{"compound": "hexagonal NdSiC6", "space_group": "P6/mmm, no. 191", "method": "r2SCAN+D4", "remark": "4f moments left out", "magnetic moment [μB per atom]": 0.0}
{"compound": "tetragonal LiAc2I3", "space_group": "I4/mmm, no. 139", "method": "r²SCAN", "magnetic moment [μB per atom]": 0.0}
{"compound": "Li3LaGdNb19O32", "space_group": "P1", "method": "r²SCAN", "cell volume per atom [A^3/atom]": 13}
{"compound": "MnFe6Si", "space_group": "Pm-3", "method": "r²SCAN", "shear modulus [GPa]": 76, "Young's modulus E [GPa]": 195}
{"compound": "tetragonal KLi3TiO4", "space_group": "I41/a, no. 88", "method": "r2SCAN+rVV10", "D_calc [g cm⁻³]": 2.74, "cohesive energy per atom [eV/atom]": 5.02}
{"compound": "monoclinic Fe2Pt5", "space_group": "C2/c, no. 15", "method": "r²SCAN", "maximum local magnetic moment [μ_B]": 3.44, "magnetization [T]": 0.96, "magnitude of the spin polarisation of the Fermi-level density of states [%]": 57, "energetic preference for ferromagnetism over the lowest-lying alternative ordering [meV per magnetic atom]": 52}
{"compound": "orthorhombic Mg7AlSbTe7", "space_group": "Pmm2, no. 25", "method": "HSE", "calculated Eg [eV]": 2.7}
{"compound": "trigonal LiGaSe2 (LGSe)", "space_group": "P3m1, no. 156", "system": "(11-20) face", "method": "r2SCAN+rVV10", "ionisation energy [eV]": 5.2}